Calculated properties

Crystal	Case	Theory	Remark	⁶⁷Zn Fermi contact coupling constant [MHz]	⁶⁷Zn hyperfine principal value (smallest in magnitude) [MHz]	Zinc-67 principal hyperfine parameter A of intermediate magnitude [MHz]	Largest-magnitude ⁶⁷Zn A-tensor principal component [MHz]
amorphous Ga-Zn oxide (Ga:Zn = 1:1)	Zn atom (neighbours O at 1.93, 1.97, 1.97 and 2.18 Å; nearest metal Ga at 2.92 Å; 3.25 Å from the defect) at an O vacancy (charge +1; the missing O was bonded to 2 Ga and 1 Zn; nearest metals Zn at 1.9 Å, Ga at 2.1 Å, Ga at 2.3 Å, Ga at 3.2 Å and Zn at 3.2 Å)	DFT (r2SCAN)	not checked against measurements; a learned potential made the glass; it may ionize in a larger cell; the isotropic part lacks core polarization; this form is never the stable one in HSE06	31.0	29.3	30.5	33.1
amorphous InGaZnO_x (In/Ga/Zn molar ratio 5/1/6)	Zn atom (neighbours O at 1.91, 1.94, 1.96 and 2.37 Å; nearest metal Zn at 2.72 Å; 3.84 Å from the defect) at an O vacancy holding one H (charge 0; as H on metal; the missing O was bonded to 3 In and 1 Zn; nearest metals Zn at 1.9 Å, In at 2.5 Å, Zn at 2.6 Å, In at 2.6 Å and In at 2.8 Å)	LAK on r2SCAN geometries	not checked against measurements; a learned potential made the glass; the structure isn't a minimum in HSE06; it may ionize in a larger cell; the isotropic part lacks core polarization; this form is never the stable one in HSE06	116	110	112	126
amorphous InGaZnO_x (In/Ga/Zn molar ratio 1/3/6)	Zn atom (neighbours O at 1.89, 1.96 and 1.97 Å; nearest metal Zn at 2.58 Å; 1.96 Å from the defect) at an O vacancy holding one H (charge 0; as H on metal; the missing O was bonded to 4 Zn; nearest metals Zn at 2.0 Å, Zn at 2.0 Å, Zn at 2.0 Å, Zn at 2.2 Å and Zn at 3.2 Å)	DFT (r2SCAN)	not checked against measurements; a learned potential made the glass; it may ionize in a larger cell; the isotropic part lacks core polarization; this form is never the stable one in HSE06	268	257	260	287
a-GaZnO (Ga:Zn = 1:5)	Zn atom (neighbours O at 1.94, 1.96, 1.99 and 2.11 Å; nearest metal Zn at 2.89 Å; 3.43 Å from the defect) at interstitial H (charge 0; as H on metal; nearest metals Zn at 1.7 Å, Zn at 1.7 Å, Ga at 2.9 Å, Zn at 3.0 Å and Zn at 3.1 Å)	LAK on r2SCAN geometries	a learned potential made the glass; the structure isn't a minimum in HSE06; the isotropic part lacks core polarization; this form is never the stable one in HSE06	-10.2	-8.9	-9.6	-12.0
a-InZnO (In:Zn = 1:5)	Zn atom (neighbours O at 1.87, 1.91, 1.98 and 2.01 Å; nearest metal Zn at 2.77 Å; 3.29 Å from the defect) at interstitial H (charge 0; as H on metal; nearest metals Zn at 1.7 Å, Zn at 1.8 Å, Zn at 2.1 Å, Zn at 3.0 Å and Zn at 3.1 Å)	DFT (r2SCAN)	a learned potential made the glass; the structure isn't a minimum in HSE06; the isotropic part lacks core polarization; this form is never the stable one in HSE06	-7.9	-5.5	-8.1	-10.2
amorphous InGaZnO4 generated with a cooling rate of 3 K/ps	Zn atom (neighbours O at 1.89, 1.92, 1.95 and 2.08 Å; nearest metal Ga at 3.15 Å; 2.8 Å from the defect) at interstitial H (charge 0; as H on metal; nearest metals Zn at 1.7 Å, Ga at 2.1 Å, Zn at 2.8 Å, Ga at 3.2 Å and In at 3.4 Å)	DFT (r2SCAN)	a learned potential made the glass; the isotropic part lacks core polarization; this form is never the stable one in HSE06	-4.0	-3.6	-4.1	-4.2
a-InZnO (In:Zn = 1:2)	Zn atom (neighbours O at 1.93, 1.97 and 1.99 Å; nearest metal Zn at 2.85 Å; 1.74 Å from the defect) with the most spin in its sphere at an O vacancy (charge +1; the missing O was bonded to 2 In and 1 Zn; nearest metals Zn at 1.7 Å, In at 2.1 Å, In at 2.1 Å, Zn at 2.9 Å and Zn at 3.2 Å)	HSE06 on r2SCAN geometries	not checked against measurements; a learned potential made the glass; the isotropic part lacks core polarization; this form is never the stable one in HSE06	156	148	149	171
amorphous InGaZnO_x (In/Ga/Zn molar ratio 1/1/2)	Zn atom (neighbours O at 1.90, 1.96 and 2.00 Å; nearest metal Zn at 2.56 Å; 1.77 Å from the defect) with the most spin in its sphere at an O vacancy (charge +1; the missing O was bonded to 1 In, 1 Ga and 2 Zn; nearest metals Zn at 1.8 Å, Zn at 2.1 Å, In at 2.1 Å, Ga at 2.4 Å and Zn at 3.5 Å)	DFT (r2SCAN)	not checked against measurements; a learned potential made the glass; it may ionize in a larger cell; the isotropic part lacks core polarization; this form is never the stable one in HSE06	197	186	191	216
a-GaZnO (Ga:Zn = 2:1)	Zn atom (neighbours O at 1.94, 2.02 and 2.02 Å; H at 1.80 Å; nearest metal Ga at 2.78 Å; 1.8 Å from the defect) at an O vacancy holding one H (charge 0; as H on metal; the missing O was bonded to 2 Ga and 1 Zn; nearest metals Ga at 1.7 Å, Ga at 2.1 Å, Zn at 2.2 Å, Ga at 3.1 Å and Ga at 3.3 Å)	HSE06 on r2SCAN geometries	not checked against measurements; a learned potential made the glass; it may ionize in a larger cell; the isotropic part lacks core polarization; this form is never the stable one in HSE06	46.5	44.5	45.1	50.0
a-GaZnO (Ga:Zn = 1:2)	Zn atom (neighbours O at 1.93, 1.95, 1.98 and 2.16 Å; H at 1.85 Å; nearest metal Zn at 2.77 Å; 1.85 Å from the defect) at interstitial H (charge 0; as H on metal; nearest metals Zn at 1.9 Å, Zn at 1.9 Å, Zn at 2.8 Å, Ga at 2.9 Å and Ga at 3.4 Å)	LAK on r2SCAN geometries	a learned potential made the glass; the structure isn't a minimum in HSE06; the isotropic part lacks core polarization; this form is never the stable one in HSE06	-49.2	-35.8	-48.5	-63.2
a-GaZnO (Ga:Zn = 5:1)	Zn atom (neighbours O at 1.90, 1.96, 1.98 and 2.06 Å; nearest metal Zn at 3.00 Å; 2.45 Å from the defect) at an O vacancy holding two H (charge +1; as unbonded H and H on metal; the missing O was bonded to 3 Ga; nearest metals Ga at 1.7 Å, Ga at 2.1 Å, Ga at 2.5 Å, Ga at 3.0 Å and Ga at 3.4 Å)	HSE06 on r2SCAN geometries	a learned potential made the glass; the isotropic part lacks core polarization; this form is never the stable one in HSE06	-14.3	-13.2	-14.6	-15.2
amorphous InGaZnO_x (In/Ga/Zn molar ratio 2/1/3)	Zn atom (neighbours O at 1.89, 1.89 and 1.94 Å; nearest metal Zn at 2.94 Å; 2.18 Å from the defect) at an O vacancy (charge +1; the missing O was bonded to 1 In, 1 Ga and 1 Zn; nearest metals Ga at 2.0 Å, Zn at 2.2 Å, In at 2.3 Å, In at 2.9 Å and Zn at 3.2 Å)	HSE06 on r2SCAN geometries	not checked against measurements; a learned potential made the glass; the isotropic part lacks core polarization; this form is never the stable one in HSE06	16.7	13.1	14.3	22.9
amorphous InGaZnO_x (In/Ga/Zn molar ratio 2/1/2)	Zn atom (neighbours O at 1.91, 1.94 and 1.96 Å; nearest metal Zn at 2.82 Å; 1.89 Å from the defect) at an O vacancy (charge +1; the missing O was bonded to 2 In and 2 Zn; nearest metals Zn at 1.8 Å, Zn at 1.9 Å, In at 2.2 Å, In at 2.6 Å and Ga at 3.3 Å)	HSE06 on r2SCAN geometries	not checked against measurements; a learned potential made the glass; it may ionize in a larger cell; the isotropic part lacks core polarization; this form is never the stable one in HSE06	163	153	157	178
amorphous In-Zn oxide (In:Zn = 1:3)	Zn atom (neighbours O at 1.96, 1.96, 2.04 and 2.10 Å; H at 1.73 Å; nearest metal Zn at 2.85 Å; 1.73 Å from the defect) at interstitial H (charge 0; as H on metal; nearest metals Zn at 1.7 Å, Zn at 2.1 Å, Zn at 2.8 Å, Zn at 3.0 Å and Zn at 3.1 Å)	DFT (r2SCAN)	a learned potential made the glass; the structure isn't a minimum in HSE06; the isotropic part lacks core polarization; this form is never the stable one in HSE06	-38.1	-13.7	-43.9	-56.7
amorphous In-Zn oxide (In:Zn = 1:1)	Zn atom (neighbours O at 1.94, 1.97, 2.00 and 2.45 Å; H at 1.66 Å; nearest metal Zn at 2.68 Å; 1.66 Å from the defect) at interstitial H (charge 0; as H on metal; nearest metals Zn at 1.7 Å, In at 2.2 Å, Zn at 2.3 Å, In at 2.6 Å and Zn at 2.9 Å)	LAK on r2SCAN geometries	a learned potential made the glass; the structure isn't a minimum in HSE06; the isotropic part lacks core polarization; this form is never the stable one in HSE06	-31.8	-13.4	-30.6	-51.3
amorphous InGaZnO_x (In/Ga/Zn molar ratio 3/1/2)	Zn atom (neighbours O at 1.84, 1.93 and 1.95 Å; nearest metal Zn at 2.82 Å; 2.22 Å from the defect) at an O vacancy (charge +1; the missing O was bonded to 1 In, 1 Ga and 2 Zn; nearest metals In at 1.8 Å, Zn at 2.2 Å, Zn at 2.6 Å, Ga at 3.0 Å and Ga at 3.6 Å)	LAK on r2SCAN geometries	not checked against measurements; a learned potential made the glass; the isotropic part lacks core polarization; this form is never the stable one in HSE06	8.1	3.1	5.8	15.3
amorphous In-Ga-Zn oxide (In:Ga:Zn = 1:2:1)	Zn atom (neighbours O at 1.95, 1.95, 1.96 and 1.97 Å; H at 1.94 Å; nearest metal Ga at 3.07 Å; 1.94 Å from the defect) at interstitial H (charge 0; as H on metal; nearest metals Zn at 1.9 Å, Ga at 2.7 Å, Ga at 3.0 Å, Ga at 3.2 Å and Zn at 3.4 Å)	LAK on r2SCAN geometries	a learned potential made the glass; the structure isn't a minimum in HSE06; the isotropic part lacks core polarization; this form is never the stable one in HSE06	-41.4	-30.6	-43.0	-50.4
amorphous In-Ga-Zn oxide (In:Ga:Zn = 2:1:1)	Zn atom (neighbours O at 1.92, 1.99, 2.02 and 2.19 Å; nearest metal Zn at 2.88 Å; 1.98 Å from the defect) at an O vacancy (charge +1; the missing O was bonded to 2 In and 2 Zn; nearest metals Zn at 1.9 Å, Zn at 2.0 Å, In at 2.4 Å, In at 2.5 Å and Ga at 3.3 Å)	LAK on r2SCAN geometries	not checked against measurements; a learned potential made the glass; it may ionize in a larger cell; the isotropic part lacks core polarization; this form is never the stable one in HSE06	62.4	58.3	60.3	68.6